Formula & Symmetry & Method & Re(ε) at 633 nm & ε_2 at 633 nm \\
\hline
monoclinic BaRhSn & C2/m & r2SCAN meta-GGA & 0.78 & 16 \\
tetragonal IrPdIn2 & P4/mmm & r2SCAN meta-GGA & 1.6 & 15 \\
LaPdAu4 & P-6m2 & r2SCAN meta-GGA & -2.4 & 13 \\
CaInGa & C2/m & r2SCAN meta-GGA & 7.6 & 29 \\
MgTiAuZn & F-43m & r2SCAN meta-GGA & -1.8 & 16 \\
orthorhombic V6CrSi & Amm2 & r2SCAN meta-GGA & -0.76 & 25 \\
tetragonal Sr2Ir3PtSb4 & P-4m2 & r2SCAN meta-GGA & -3.8 & 9.4 \\
Ni6BAs2 & P-62m & r2SCAN meta-GGA & 0.56 & 30 \\
L12 Pd3Au & Pm-3m & r2SCAN meta-GGA & -11 & 17 \\
cubic ZrNbAl4 & F-43m & r2SCAN meta-GGA & 6.8 & 26 \\
tetragonal Y3Se4 & I4/mmm & r2SCAN+rVV10 & 4.8 & 1.4 \\
AgAu2Al2 & P-1 & r2SCAN meta-GGA & -7.0 & 25 \\